Computed values

* Ti2Tl2AsPSe10 (Cm): PBE formation energy referenced to the P-1 phases of TlTiPSe5 and TlTiAsSe5 0.233 meV atom⁻¹